Simulation summary

When the reaction SiH3Cl* → SiH2Cl* + H* on Ni/Si-terminated NiSi(111) precovered with 2.6 PF3 per nm² (1.16 nm² cell) is calculated with rev-vdW-DF2, the Si-H bond length in the transition state (breaking bond) is 1.61 Å, the absolute value of the transition-state imaginary frequency, frozen slab is 219 1/cm, the net Bader charge on the adsorbate in the activated complex is -0.21 e and the zero-point vibrational energy correction to the forward reaction barrier is -0.07 eV.

When the surface reaction Si3H8* → SiH3SiHSiH3* + H* on silicon-terminated tetragonal WSi2(112) precovered with 4.0 N(CH3)2/nm² (1.24 nm² cell) is calculated with rev-vdW-DF2, the Si-H bond length in the transition state (breaking bond) is 1.64 Å, the absolute value of the transition-state imaginary frequency, frozen slab is 266 1/cm, the net Bader charge on the adsorbate in the activated complex is -0.19 e and the zero-point vibrational energy correction to the forward reaction barrier is -0.05 eV.

When the dissociation of adsorbed SiH3F into adsorbed SiH2F and H on the Co/Si-terminated CoSi2(110) surface is calculated with rev-vdW-DF2 (remark: it probably has a faster way to split; a reactant or product has no intact minimum), the Si-H bond length in the transition state (breaking bond) is 1.62 Å, the absolute value of the transition-state imaginary frequency, frozen slab is 292 1/cm and the net Bader charge on the adsorbate in the activated complex is -0.16 e.

When the reaction Si3H8* + Cl* → SiH3SiH2SiH2* + HCl* on Ru/Si-terminated CsCl-type RuSi(110) precovered with 7.2 Cl per nm² (0.97 nm² cell) is calculated with rev-vdW-DF2 (remark: the barrier may be too high, as the path starts above the reactants' lowest state; the layer rearranges into a higher form than its reference, and a lower one may exist; the barrier may be too low, as DFT didn't follow the whole path), the Si-H bond length in the transition state (breaking bond) is 1.90 Å, the length of the forming H-Cl bond in the transition state is 1.52 Å, the absolute value of the transition-state imaginary frequency, frozen slab is 396 1/cm, the net Bader charge on the adsorbate in the activated complex is 0.00 e and the zero-point vibrational energy correction to the forward reaction barrier is -0.05 eV.

When SiH3Cl* → SiH2Cl* + H* on Co/Si-terminated CoSi(100) with 0.6 iPr-dad per nm² (1.56 nm² cell, iPr-dad: 1,4-diisopropyl-1,4-diazabutadiene) is calculated with rev-vdW-DF2, the Si-H bond length in the transition state (breaking bond) is 2.66 Å, the absolute value of the transition-state imaginary frequency, frozen slab is 369 1/cm, the net Bader charge on the adsorbate in the activated complex is -0.38 e and the zero-point vibrational energy correction to the forward reaction barrier is -0.08 eV.